MnP-type rhodium monosilicide (r2SCAN structure, axes b < a < c) was studied in DFT (PBEsol), where its ballistic-limit conductance per cross-sectional area, current crossing the (111) plane equals 0.325 ×10¹⁵ S/m².
Within a collision-limit estimate on PBE0-D3(BJ) with Lindemann falloff, the gas-phase reaction Al(CH3CH(CH2)CH3)2(Me-amd) → Al(CH3CH(CH2)CH3)(Me-amd) + CH3CH(CH2)CH3 (Me-amd: N,N'-dimethylacetamidinate) (remark: not checked against measurements) is found to have an upper bound on the rate constant as log10(k/s⁻¹), 300 °C, 100 Pa N2 of -8.7.
Within RPBE//r2SCAN+rVV10, the etch step (*O)2SiF2 + NH3(g) → (*O)SiF2(NH2) + *OH (NH3 breaking the Si-O back bond; once the site has reacted with 1 HF) on (101)-oriented α-cristobalite SiO2 with 4.9 single surface silanol groups per square nanometer (1.63 nm² cell) (remark: not checked against measurements) is found to have an adsorption energy E_ads before reaction (negative = exothermic) of -0.40 eV, an E(product) − E(separated reactants) of 0.77 eV and a ΔEr for the best of the sites examined (separated reactants to product) of 0.44 eV.
Within B2GP-PLYP-D3(BJ)//ωB97X-D3(BJ), the gas-phase dissociation TiCl(OMe)2 → TiCl(OMe) + OCH3 (remark: not checked against measurements) is found to have a D_0 of 4.65 eV.
Silicon-site copper in 4H-carborundum (4H polytype, charge +1, spin 1, on the hexagonal site of Si, about C1 symmetry, nucleus: C with 3 Si at 1.87 to 1.90 Å and 1 Cu at 2.00 Å, 3.3 Å from the atom with the most spin) was studied in HSE06 hybrid DFT, where its ¹³C isotropic hyperfine parameter a_iso equals 17.9 MHz, its dipolar part of the ¹³C hyperfine interaction, (A∥ − A_iso)/2 equals 12.4 MHz, its integrated spin magnetization in the atom's Voronoi volume equals 0.265 electrons, its s-orbital spin population in the atom's PAW sphere equals 0.010 electrons and its integrated p spin density inside the atomic PAW sphere equals 0.142 electrons.
The hydrogen-hydrogen pair (H_i–H_i) in β-trisilicon tetranitride (in its lowest form at each charge) was studied in r2SCAN meta-GGA (remark: the pair may not be bound; not checked against measurements), where its relaxation volume at charge -2, Fermi level at the top of the valence band equals 8.3 Å3, its charge-state -2 relaxation volume, Fermi level pinned to the conduction band edge equals 3.7 Å3, its dΔE_f/dε for (001) in-plane biaxial strain (positive in tension), q = -2, εF = 0 at the VBM equals -306 meV/%, its strain derivative of the defect formation energy for uniaxial stress along [100] (tensile strain positive), charge state -2, EF at the VBM, minimum over defect orientations equals -109 meV/% and its max ∂E_form/∂ε for [100] uniaxial stress, tension positive, maximum taken over orientations, charge state q = -2, εF = VBM equals -51 meV/%.
Within scalar-relativistic r2SCAN, the lanthanum–thallium neutral-atom pair in isolation (lowest electronic state found) is found to have an E(HOMO) at a distance of 0.9 Å of -2.97 eV, an E(HOMO) at a distance of 1 Å of -3.16 eV, an E(HOMO) at a distance of 1.1 Å of -3.29 eV, an E(HOMO) at a distance of 1.2 Å of -3.49 eV, an E(HOMO) at a distance of 1.3 Å of -3.56 eV and an E(HOMO) at a distance of 1.4 Å of -3.54 eV.
Within LAK on r2SCAN geometries, bulk ZnO (P63mc) in which selenium occupies 2.78% of the oxygen positions (impurity density 1.2×10²¹ cm⁻³) (periodic array of neutral dopants, at the undoped r2SCAN lattice, no spin-orbit coupling) (remark: not checked against measurements) is found to have a conduction band velocity normalized to the undoped band's at the level one electron per dopant would reach (corrected for the dopant array's band folding) of 1.01, a spectral weight of the unfolded conduction band at the hypothetical EF for n = N_dopant of 95 %, a Se-projected weight of the conduction band at the EF expected for one electron per dopant of 1.8 % and a host CB weight on the substitution site before doping (at EF for one electron per dopant) of 1.5 %.
the gas-phase ion-pair formation e⁻ + SiMe(OMe)2 → Si(OMe)2⁺ + CH3⁻ + e⁻ was studied in r2SCAN-D4//ωB97X-D3(BJ) (remark: not checked against measurements), where its thermochemical threshold at 0 K equals 10.19 eV.
Within PBE0-D3(BJ)/SMD//B3LYP-D4, the reaction of SiH2(GeH3)–GeH3 (model compound for SiGe) with HF and the H3O⁺ ion that cleaves the Si–Ge linkage in water (3 further explicit waters, etchant at 1 mol/L, its parts already together, direct path with no adduct) (remark: this method missed its lab check) is found to have a G(reactant complex) − G(separated reactants) at 25 °C of 24.8 kJ/mol, a ΔG(TS) vs. isolated reactants at 25 °C (Si–F formation, Si–Ge scission, 3 H transfers) of 129.3 kJ/mol and a product-complex free energy at 25 °C, referenced to the free reactants of -17.5 kJ/mol.
the reaction cyclo[CCCHCHCHCH]* → CCHCHCHCHC* on Si-terminated C54-TiSi2(111) was studied in harmonic transition-state theory on RPBE//rev-vdW-DF2 (remark: the surface itself rearranges; a much lower path may exist), where its log10 k_fwd (s⁻¹) at 200 °C equals -11.6, its log10 k_fwd (s⁻¹) at 300 °C equals -7.3, its log10 k_fwd (s⁻¹) at 400 °C equals -4.3 and its log₁₀ of the backward rate constant kb (s⁻¹) at 300 °C equals 3.7.
F atom adsorbed on Rh(111) at a F precoverage of 13.9 nm⁻² (1.01 nm² cell) was studied in rev-vdW-DF2, where its net QTAIM charge on the adsorbate equals -0.50 e, its ΔΦ (after minus before adsorption) equals -0.15 eV and its highest-frequency harmonic mode of the adsorbate equals 392 1/cm.